Calculated properties

nickel selenide (NiSe) in R-3m, Sb incorporated on the Ni sublattice (Sb_Ni), sublattice concentration 1/14 by MGGAC → near-Fermi-level density of states (DOS, window half-width ≈ 0.4 eV) 0.738 states/eV per atom